Simulation summary

We ran r²SCAN on a Fe substitutional (Fe_C) in carbon (C) (Fd-3m) (global-minimum configuration found for each charge state) and found that its lowest principal value of the elastic dipole (positive if it expands the crystal) (charge +1, Fermi level at the valence band top) is 21.6 eV, its middle principal value of the elastic dipole (positive if it expands the crystal) (charge +1, Fermi level at the valence band top) is 21.6 eV and its highest principal value of the elastic dipole (positive if it expands the crystal) (charge +1, Fermi level at the valence band top) is 26.1 eV.
We ran r²SCAN+rVV10 on a gain peak (mostly the C-O stretch of O bonded to C and Ru) in the infrared difference spectrum (after less before, reacting groups only, field normal to the surface, 20 cm-1 line width) of the step CoCp(CO)2 → Co(C5H5)(CO)* + CO* on adsorbate-free Ru(0001) (cell covering 1.0 square nanometres) (remark: such values missed their lab check in r2SCAN+rVV10; the product may have lower forms) and found that its harmonic wavenumber is 1483 cm-1.
When the short-circuited Mo(110)/Pca2_1-Hf0.5Zr0.5O2(001)/Mo(110) heterostructure (8 cation planes thick, ordered alloy, bcc Mo strained to fit the film, abrupt single-domain model, polarization counted from cubic fluorite, polarized from bottom to top, with one O moved from the film's outermost layer into the electrode at the top interface, one per 79 Å², neutral cell) is calculated with LDA on r²SCAN+rVV10 geometries (remark: the same calculation in r2SCAN+rVV10 missed its lab check), the energy to move that O into the electrode is 1.94 eV.
When the reaction HCl* → Cl* + H* on Ru/Si-terminated CsCl-type RuSi(110) precovered with 6.2 P per nm² (0.97 nm² of surface per periodic cell) is calculated with rev-vdW-DF2 (remark: this method missed its lab check on clean surfaces' barriers; it binds differently on the clean surface), the energy of the transition state less that on the clean surface, both relative to the gas is 0.19 eV.
We ran r²SCAN+rVV10 on the reaction CH3* + H* → CH4(g) (recombinative desorption) at two bonded surface atoms (Ga-CH3 and As-H) on otherwise clean GaAs(110) under +1.5% in-plane strain (cell cross-section 1.39 nm² parallel to the surface) (remark: this method missed its lab check on barriers; a higher saddle may lie on the way) and found that its activation barrier is 1.56 eV and its reverse barrier (from the adsorbed products) is 1.86 eV.
We ran PBEsol ΔSCF on r²SCAN+rVV10 geometries on a surface Ti atom (bonded to 3 N, and to 3 O of the adsorbate; 1.0 Å above the adsorbate-free surface's top heavy atom) beside intact adsorbed O3 on TiN(111) with a full NH adlayer extending the nitrogen sublattice (areal coverage of 1.08 per square nanometer) (remark: its lab check passed, but had no case like this; an idealized termination; its calibration, in a metal, may not carry over; at best metastable, as a reacted form is lower; a bond of the surface opens) and found that its core-level Ti 2p3/2 binding energy (from the Fermi level, calibrated to one measured line) is 455.61 eV.
When a Si–Lu defect pair (Si_Hf–Lu_Hf) in baddeleyite-type hafnium(IV) oxide (charge 0, spin 1/2, about C1 symmetry, nucleus: O with 3 Hf at 2.05 to 2.12 Å, 2.72 Å from the atom with the most spin) is calculated with DD-PBE0 on HSE06 geometries (remark: a lower, rearranged state exists), the isotropic ¹⁷O hyperfine coupling a is -3.49 MHz, the axial ¹⁷O hyperfine coupling b (A∥ = a + 2b) is -2.80 MHz, the quadrupole coupling eQVzz/h of ¹⁷O is -0.70 MHz and the net spin on the atom (in its Voronoi cell) is 0.015 electrons.
We ran optB88-vdW//rev-vdW-DF2 on HI on Pt(111) (remark: the same calculation in rev-vdW-DF2 missed its lab check on binding energies; some starts fell apart, so it may be short-lived) and found that its harmonic free energy of adsorption at 10 Pa (200 °C) is 0.32 eV, its harmonic free energy of adsorption at 10 Pa (300 °C) is 0.53 eV and its harmonic free energy of adsorption at 10 Pa (400 °C) is 0.74 eV.
We ran r²SCAN on a free-standing (001) nanofilm (thickness 4.12 nm) of niobium monoarsenide (NbAs) (I41md) (thickness 28 atomic layers, Nb-terminated upper face and a different lower face, T = 300 K, current flow along the less resistive in-plane <100> axis, decomposed by projection onto atom-centered spheres) (remark: magnetic here, unlike the bulk, perhaps spuriously; very sensitive to the Fermi level) and found that its share of the ballistic conductance (layer 13 from the top, Nb) is 2.5 %, its share of the ballistic conductance (layer 14 from the top, As) is 0.5 %, its share of the ballistic conductance (layer 15 from the top, Nb) is 3.4 %, its share of the ballistic conductance (layer 16 from the top, As) is 0.4 %, its share of the ballistic conductance (layer 17 from the top, Nb) is 2.5 % and its share of the ballistic conductance (layer 18 from the top, As) is 0.5 %.
When the reaction O-H* + MnCp2 → O-Mn(C5H5)* + CpH (first ligand exchange) on hydroxylated α-Al2O3(0001), with 15.3 bridging OH per nm² (1.37 nm² cell) is calculated with r²SCAN+rVV10 (remark: not checked against measurements), the adsorption energy before reaction (negative if bound) is -1.12 eV, the reaction energy (from the separated reactants to the separated products) is 0.36 eV, the reaction energy (from the separated reactants to the separated products, at the best site found) is -0.70 eV, the reaction energy (from the separated reactants to the adsorbed products, before desorption) is -0.28 eV and the desorption energy of the gaseous product is 0.64 eV.
When interstitial C near the polar-face SiO2/4H-SiC interfaces, model 3 (0.6 Å into the amorphous SiO2 from interface 2, the C face, (000-1), of 4H-SiC against SiO2, bonded to 1 C + 1 O at charge +2, bonded to 1 C + 1 H + 2 Si at charge -2) is calculated with TASK (remark: one site in one model; shallow levels aren't counted; includes a wider rearrangement of the stack; the defect moves or rebonds away from this site), the stable charge with the Fermi level at the VBM of 4H-SiC is 2 e and the stable charge with the Fermi level at the CBM of 4H-SiC is -1 e.
When B on Be's site in wurtzite BeO (P63mc) (charge -3) is calculated with r²SCAN (remark: such values missed their lab check), the initial-state O 1s binding-energy shift from the perfect crystal (one atom 1.4 Å from the defect's centre) is -2.54 eV, the initial-state O 1s binding-energy shift from the perfect crystal (one atom 1.8 Å from the defect's centre) is -2.23 eV, the initial-state O 1s binding-energy shift from the perfect crystal (one atom 2.2 Å from the defect's centre) is -3.11 eV, the initial-state O 1s binding-energy shift from the perfect crystal (one atom 2.4 Å from the defect's centre) is -3.37 eV, the initial-state O 1s binding-energy shift from the perfect crystal (one atom 2.7 Å from the defect's centre) is -1.94 eV and the initial-state O 1s binding-energy shift from the perfect crystal (one atom 2.8 Å from the defect's centre) is -2.02 eV.
When an O–Al defect pair (O_N–Al_Si) in sinoite (disilicon dinitride oxide) (charge +1, spin 1/2, about C1 symmetry, nucleus: O with 2 Si at 1.73 Å and 1 Al at 1.85 Å, part of the defect, 2.89 Å from the atom with the most spin) is calculated with PBEsol on HSE06 geometries, the isotropic ¹⁷O hyperfine coupling a is 1.02 MHz, the axial ¹⁷O hyperfine coupling b (A∥ = a + 2b) is -0.17 MHz, the quadrupole coupling eQVzz/h of ¹⁷O is 4.96 MHz and the net spin on the atom (in its Voronoi cell) is -0.001 electrons.
When the reaction MoCl5* + H* → MoCl4* + HCl* on Si-terminated Mo3Si(110) precovered with 14.8 H per nm² (1.35 nm² cell) is calculated with harmonic transition-state theory on optB88-vdW//rev-vdW-DF2 (remark: the same calculation in rev-vdW-DF2 missed its lab check on clean surfaces' barriers; the layer rearranges into a higher form than its reference, and a lower one may exist; only an estimate, as no saddle converged; may be too fast, as any rise to the separated fragments isn't counted), the log10 of the forward rate constant in s⁻¹ (200 °C, per site at unit coverages) is -0.1, the log10 of the forward rate constant in s⁻¹ (300 °C, per site at unit coverages) is 2.4 and the log10 of the forward rate constant in s⁻¹ (400 °C, per site at unit coverages) is 4.2.
We ran r²SCAN+rVV10//rev-vdW-DF2 on the reaction Ti(N(CH3)2)2Cl2* → Ti(N(CH3)2)2Cl* + Cl* on Si-terminated C54-TiSi2(111) precovered with 3.7 N(CH3)2 per nm² (1.36 nm² of surface per periodic cell) (remark: the same calculation in rev-vdW-DF2 missed its lab check on clean surfaces' barriers; the saddle has no imaginary mode on a rigid slab; the surface itself rearranges; the layer rearranges into a higher form than its reference, and a lower one may exist) and found that its activation barrier from the adsorbed reactant is 1.87 eV and its energy of the transition state relative to the gas-phase reactant is 1.34 eV.
When Ta on Al's site in Al7BN8 (Cm) (an ordered alloy, on the 4b site with 4 N neighbours at a mean 1.90 Å) is calculated with HSE (remark: the carriers may be the host's own; a charge may not be stable), the lowest stable charge is -2 e.
We ran ωB97X-D3(BJ) on the gas-phase ligand exchange SiH2I2 + Si(CH3)3[N(CH3)2] ⟶ SiHI2N(CH3)2 + SiH(CH3)3 and found that its activation entropy at 298 K and 1 bar (from separated reactants, singlet path) is -213.5 J/(mol K) and its zero-point contribution to the activation enthalpy (from separated reactants, singlet path) is 10.7 kJ/mol.
When Gd-doped antipolar orthorhombic Pbca Hf0.75Zr0.25O2 with 6.25% Gd on the cation sites and 1.56% charge-compensating O vacancies on the O sites (no applied stress, one SQS realization with cell contents Hf23Zr7Gd2O63) is calculated with DFT-LDA (remark: not checked against measurements), the shortest edge of the pseudocubic cell is 4.992 Å, the middle edge of the pseudocubic cell is 5.033 Å and the longest edge of the pseudocubic cell is 5.201 Å.
We ran transition-state theory on rev-vdW-DF2//r²SCAN+rVV10 on the reaction O-Si(NCO)3* + NH3 → O-Si(NCO)2(NH2)* + HNCO (co-reactant's ligand exchange; following O-H* + Si(NCO)4 → O-Si(NCO)3* + HNCO; the grafted Si is bonded to one O of the surface) on α-cristobalite SiO2(101) surface with 4.9 single silanol groups/nm² (calculated in a cell of 1.63 square nanometers) (remark: r2SCAN+rVV10 missed its lab check on barriers; other bonds change too; the reference surface relaxed to a lower form) and found that its log10 of the rate of crossing the barrier in s⁻¹ (from the gas at 1 Torr, per free site, 100 °C) is -3.3, its log10 of the rate of crossing the barrier in s⁻¹ (from the gas at 1 Torr, per free site, 200 °C) is -2.2, its log10 of the rate of crossing the barrier in s⁻¹ (from the gas at 1 Torr, per free site, 300 °C) is -1.5, its log10 of the rate of crossing the barrier in s⁻¹ (from the gas at 1 Torr, per free site, 400 °C) is -1.0, its log10 of the rate constant of crossing the barrier in s⁻¹ (from the adsorbed state, 100 °C) is 0.1 and its log10 of the rate constant of crossing the barrier in s⁻¹ (from the adsorbed state, 200 °C) is 2.9.
When the gas-phase dissociative electron attachment e⁻ + P(NEt2)2(OH) → P(NEt2)(OH)⁻ + NEt2 is calculated with r²SCAN-D4//ωB97X-D3(BJ) (remark: not checked against measurements), the thermochemical threshold energy at 0 K is 2.26 eV.
We ran RPBE//r²SCAN+rVV10 on the ligand transfer Cl* + Hacac → acac* + HCl, which hands acac to a top Zn atom (originally bonded to 4 Cl) on (100) face of ZnCl2 in the δ phase (simulation cell with a 1.82 nm² cross-section parallel to the surface) (remark: not checked against measurements) and found that its adsorption energy before reaction (negative if bound) is 0.23 eV, its reaction energy (from the separated reactants to the adsorbed products, before desorption) is 1.76 eV and its reaction energy (from the separated reactants to the separated products, in the surface's lowest form found) is 1.03 eV.
We ran HSE on a substitutional As impurity at the O site (As_O) in wurtzite zinc monoxide (P63mc) (M_tot = 1 μ_B at q = +2, M_tot = 2 μ_B at q = +1, metastable state at q = +2) (remark: one charge is never the lowest (negative U); a lower electronic state was found; such barriers missed their lab check, and real ones can be far lower) and found that its Marcus capture barrier (electron capture at charge +2) is 1.15 eV, its classical capture barrier from the configuration-coordinate curves (hole capture at charge +1) is 0.02 eV and its Marcus capture barrier (hole capture at charge +1) is 0.03 eV.
We ran rev-vdW-DF2 on atomic boron on Mo(100) (boron coverage of 1.3 nm⁻², most stable position) and found that its vibrational frequency of B in the fixed host (lowest of three modes) is 483 cm⁻¹, its vibrational frequency of B in the fixed host (middle of three modes) is 488 cm⁻¹ and its vibrational frequency of B in the fixed host (highest of three modes) is 528 cm⁻¹.
We ran PBEsol on r²SCAN+rVV10 geometries on a freestanding HfO2 membrane with (101) faces and 6 cation layers, derived from the tetragonal P42/nmc polymorph (indexed on a 3.6 × 3.6 × 5.2 Å cell, with 2 H2O taken up on each face, doped with 2 Y for Hf and 1 O vacancy per 45 Å² cell, dopants in the second cation layer at the face with the lower vacuum level before doping) (remark: not checked against measurements) and found that its solution energy (taking up bixbyite Y2O3 and giving off monoclinic HfO2) is -0.364 eV per Y.